Simulation summary

At the GGA-PBEsol level, a TiO2/SnO2 superlattice (rutile phase, (110) stacking) (1 and 1 cation planes in turn, stress-free, space group Pm, the ideal rutile cell's axes a ≤ b, single domain at 0 K and fixed strain) (remark: the same calculation in r2SCAN+rVV10 missed its lab check; the cell is polar, so this may be a frozen ferroelectric's response; undoped rutile TiO2 comes out much too soft) shows a lowest eigenvalue of ε(0) of 18.8, an intermediate principal component of the diagonalized static dielectric tensor of 24.6 and a largest principal component of the total (electronic + ionic) static dielectric tensor of 97.7.

According to DD-RSH-CAM, C on O's site in α-Al2O3 (R-3c) has a ZPL position for hole capture by a center of charge -1 of 5.10 eV, a Franck-Condon shift d_FC for capture of a hole by a center of charge -1 of 1.40 eV, a ⟨ħω⟩ (h⁺ capture, initial q = -1) of 84 meV, a lower bound to the Huang-Rhys S factor for hole capture at a centre in charge state -1 of 16.6, a classical barrier ΔE_b for non-radiative hole capture in the -1 charge state of 2.45 eV and an emission peak energy for radiative hole capture in charge state -1 of 3.70 eV.

According to harmonic transition-state theory on r2SCAN+rVV10//rev-vdW-DF2, the reaction cyclo[CH2CH2CH2CH2CH2CH2CHCH]* → cyclo[CH2CH2CH2CHCH2CH2CHCH]* + H* on Rh(111) (remark: the same calculation in rev-vdW-DF2 missed its lab check on barriers; the slab's lower magnetic state isn't used) has a lg(k_fwd/s⁻¹) at 200 °C of 5.8, a lg(k_fwd/s⁻¹) at 300 °C of 6.9, a lg(k_fwd/s⁻¹) at 400 °C of 7.7, a log10 of the reverse reaction rate per site in s⁻¹ at unit coverages and 300 °C of 6.9 and a reactive sticking coefficient at 300 °C (log10) of 0.0.

According to r2SCAN-D4//ωB97X-D3(BJ), the gas-phase dissociative ionization e⁻ + GeCl2(NMe2) → GeCl(NMe2)⁺ + Cl + 2 e⁻ (remark: not checked against measurements) has a thermochemical threshold at 0 K of 10.42 eV.

At the ωB97M-V//ωB97X-D3(BJ) level, the gas-phase dissociative ionization e⁻ + MoCl5(NMe3) → MoCl4(NMe3)⁺ + Cl + 2 e⁻ (remark: not checked against measurements) shows a thermochemical threshold at 0 K of 9.71 eV.

According to r2SCAN on r2SCAN+rVV10 geometries, a surface Ge atom (bonded to 3 Ge, and to F of the adsorbate; 0.4 Å below the adsorbate-free surface's top heavy atom; one of 3 alike) beside reacted ClF3 (split into Cl (on Ge) and 3 × F (on Ge)) on clean Ge(100)-p(2×2) with buckled dimers (adsorption density 0.78 nm⁻²) (remark: other products may be lower) has a Bader charge on Ge in the ground state of 0.69 e, a Ge Bader charge (core-hole state, incl. hole charge) of 0.47 e and a difference between the highest and lowest initial-state Ge 3d5/2 shifts of like atoms of 0.09 eV.

At the transition-state theory on r2SCAN+rVV10 level, the reaction [O]* + Ru(tmm)(CO)3 → [O]Ru(tmm)(CO)2* + CO (Ru(tmm)(CO)3 = tricarbonyl(trimethylenemethane)ruthenium) at a full inhibitor layer of acetic acid (bound by AcOH → C2H3O* + O* + ½ H2; 3.9 per nm²), less one molecule per cell, on bare Mo(110) (1.54 nm² cell, gas at 10 Pa) (remark: not checked against measurements; with estimated vibrations) shows an Arrhenius activation energy for product desorption into the gas phase at 250 °C of 1.98 eV, a log10 of the prefactor of desorption of the gaseous product in s⁻¹ at 250 °C of 16.4 and a 250 °C desorption rate constant of the gaseous product, as log10(k/s⁻¹) of -2.7.

According to r²SCAN, a Zn atom (neighbours O at 1.94, 2.02, 2.05 and 2.13 Å; nearest metal Ga at 2.95 Å; 1.86 Å from the defect) at an O vacancy (charge +1; the missing O was bonded to 2 Ga and 1 Zn; nearest metals Ga at 1.6 Å, Zn at 1.9 Å, Ga at 2.5 Å, Ga at 3.0 Å and In at 3.5 Å) in amorphous 1:3:2 indium-gallium-zinc oxide (remark: not checked against measurements; a learned potential made the glass; it may ionize in a larger cell; the isotropic part lacks core polarization; this form is never the stable one in HSE06) has a ⁶⁷Zn Fermi contact coupling constant of 49.0 MHz, a smallest-magnitude principal component of the zinc-67 hyperfine interaction of 46.2 MHz, a principal ⁶⁷Zn hyperfine coupling constant of intermediate magnitude of 47.1 MHz and a principal ⁶⁷Zn hyperfine coupling constant of largest magnitude of 53.7 MHz.